Calculated properties

Compound  Case  Functional  Remark  Ga 1s binding energy shift in the initial-state approximation, relative to the Ga mean in the pristine film [eV]  Initial-state Ga 1s core-level binding energy shift relative to the same atom in the defect-free structure [eV]
a-InGaZnO (In:Ga:Zn = 1:4:1)  Ga atom (bonded to 4 O; 3.97 Å from the defect) at interstitial H (charge -1; as a hydroxyl; nearest metals Ga at 2.5 Å, Zn at 2.7 Å, In at 2.7 Å, Ga at 3.0 Å and In at 3.0 Å)  DFT-r2SCAN  not checked against measurements; a learned potential made the glass; it may ionize in a larger cell; metals trap two of the electrons, and in HSE06 such forms are almost never as stable as charge +1; includes a lasting rearrangement of the glass; without the cell's charged background, about 0.2 eV higher per unit of positive charge; with the core hole its sign may differ  -0.11  0.09
In-Ga-O in the amorphous phase (In:Ga at. ratio 1:2)  Ga atom (bonded to 4 O; 3.45 Å from the defect) at interstitial H (charge -1; as a hydroxyl; nearest metals Ga at 2.4 Å, Ga at 2.6 Å, In at 2.6 Å, Ga at 2.7 Å and In at 3.0 Å)  DFT-r2SCAN  not checked against measurements; a learned potential made the glass; metals trap two of the electrons, and in HSE06 such forms are almost never as stable as charge +1; without the cell's charged background, about 0.2 eV higher per unit of positive charge; with the core hole its sign may differ  0.24  0.10
Ga-Zn-O in the amorphous phase (Ga:Zn at. ratio 1:1)  Ga atom (bonded to 4 O; 3.83 Å from the defect) at an O vacancy holding one H (charge +1; as H on metal; the missing O was bonded to 2 Ga and 1 Zn; nearest metals Ga at 1.8 Å, Ga at 1.9 Å, Zn at 2.6 Å, Zn at 2.9 Å and Ga at 3.3 Å)  DFT-r2SCAN  not checked against measurements; a learned potential made the glass; without the cell's charged background, about 0.2 eV higher per unit of positive charge; with the core hole its sign may differ  -0.13  -0.09
amorphous Ga-Zn oxide (Ga:Zn = 2:1)  Ga atom (bonded to 4 O; 3.00 Å from the defect) at interstitial H (charge +1; as a hydroxyl; nearest metals Ga at 2.4 Å, Zn at 2.5 Å, Zn at 2.6 Å, Ga at 2.7 Å and Ga at 3.0 Å)  DFT-r2SCAN  not checked against measurements; a learned potential made the glass; includes a lasting rearrangement of the glass; without the cell's charged background, about 0.2 eV higher per unit of positive charge; with the core hole its sign may differ  -0.20  -0.07
In-Ga-O in the amorphous phase (In:Ga at. ratio 1:5)  Ga atom (neighbours O at 1.80, 1.84, 1.90 and 2.11 Å; nearest metal Ga at 2.96 Å; 1.79 Å from the defect) at an O vacancy (charge +2; the missing O was bonded to 3 Ga; nearest metals Ga at 1.8 Å, Ga at 1.9 Å, Ga at 3.3 Å, Ga at 3.5 Å and Ga at 3.6 Å)  DFT-r2SCAN  not checked against measurements; a learned potential made the glass; includes a lasting rearrangement of the glass; without the cell's charged background, about 0.2 eV higher per unit of positive charge; with the core hole its sign may differ  0.88  0.85
Ga-Zn-O in the amorphous phase (Ga:Zn at. ratio 5:1)  Ga atom (bonded to 4 O; 2.58 Å from the defect) at interstitial H (charge +1; as a hydroxyl; nearest metals Ga at 2.3 Å, Ga at 2.4 Å, Ga at 2.6 Å, Zn at 2.6 Å and Ga at 3.1 Å)  DFT-r2SCAN  not checked against measurements; a learned potential made the glass; without the cell's charged background, about 0.2 eV higher per unit of positive charge; with the core hole its sign may differ  0.43  0.21